1. MoSeTe in P-6m2, biaxially strained by +1.2% in the (0001) plane: rev-vdW-DF2 lowest zone-centre optic mode frequency (negative when imaginary) 25.47 cm^-1
2. ordered Si$_{0.5}$Ge$_{0.125}$Sn$_{0.375}$ in Cm: PET-OMat-S (machine-learned potential) lowest zone-centre optic mode frequency (negative when imaginary) 50.38 cm^-1
3. ZrS in P6$_3$/mmc: DFT (PBEsol) lowest zone-centre optic mode frequency (negative when imaginary) 179.3 cm^-1
4. Sc$_2$InN$_3$ in Immm, biaxially strained by -1.2% in the (001) plane: PET-OMAD-S (machine-learned potential) lowest zone-centre optic mode frequency (negative when imaginary) 144.5 cm^-1
5. ordered Ge$_{0.625}$Si$_{0.375}$ in P3m1, under uniaxial strain of -1.2% in the [0001] direction: DFT (PBEsol) lowest zone-centre optic mode frequency (negative when imaginary) 49.05 cm^-1
6. FeSe, sheet, +1.5% biaxial strain in its plane: MACE-MPA-0 (machine-learned potential) lowest zone-centre optic mode frequency (negative when imaginary) 103.3 cm^-1
7. CaHCl in P6$_3$/mmc: PET-OMAD-S (machine-learned potential) lowest zone-centre optic mode frequency (negative when imaginary) 145.0 cm^-1
8. ordered Sc$_{0.5}$Al$_{0.5}$N in R-3m: DFT (PBE) lowest zone-centre optic mode frequency (negative when imaginary) 205.3 cm^-1, ε$_∞$ (isotropic average) 8.032, mean long-wavelength refractive index 2.834, birefringence n$_∥$ − n$_⊥$ relative to the optic axis -0.025
9. Cu$_2$InGaO$_4$ in P-6m2, +1.5% strain along [0001], no Poisson relaxation: DFT (PBE) lowest zone-centre optic mode frequency (negative when imaginary) 29.77 cm^-1
10. Rb$_3$NbO$_8$ in I-42m: DFT (PBEsol) lowest zone-centre optic mode frequency (negative when imaginary) 33.04 cm^-1, ε$_∞$ (isotropic average) 2.842, mean long-wavelength refractive index 1.686, birefringence n$_∥$ − n$_⊥$ relative to the optic axis -0.006
11. SnO in Pmn21, +1.5% shear strain between [001] and [100]: PBE+D3(BJ) lowest zone-centre optic mode frequency (negative when imaginary) 95.69 cm^-1, ε$_∞$ (isotropic average) 7.475, mean long-wavelength refractive index 2.734; vs measured: unstrained SnO (P4/nmm): refractive index 2.78 (at 589 nm)
12. ordered In$_{0.5}$Ga$_{0.5}$P in P3m1, +2.4% equibiaxial strain in (0001), other strain components zero: DFT (PBEsol) lowest zone-centre optic mode frequency (negative when imaginary) 61.46 cm^-1
13. Al2AsSb in R3m, +1.6% biaxial strain in the (0001) plane: DFT (PBE) lowest zone-centre optic mode frequency (negative when imaginary) 60.54 cm^-1
14. Ag$_2$CoAl in P4/mmm, under 2 GPa pressure: EAM (force field) lowest zone-centre optic mode frequency (negative when imaginary) 116.2 cm^-1
15. NbTi$_3$Si$_2$Ge$_2$ in Pmmm: MACE-MPA-0 (machine-learned potential) lowest zone-centre optic mode frequency (negative when imaginary) 35.59 cm^-1
16. CuInSe$_2$ in P-4m2, +2% equibiaxial strain in (001), other strain components zero: PBEsol+D3 lowest zone-centre optic mode frequency (negative when imaginary) 52.51 cm^-1